crystal; space group; theory; remark; result
SnZrSr2O6; Amm2, no. 38; rigid-ion Morse (force field); "doubtful; without LO-TO splitting"; top zone-centre optical mode 918 cm^-1
FeMoP2; P-3m1, no. 164; MACE-MPA-0 (machine-learned potential); -; softest optical mode frequency at q = 0 (negative if unstable) 162.9 cm^-1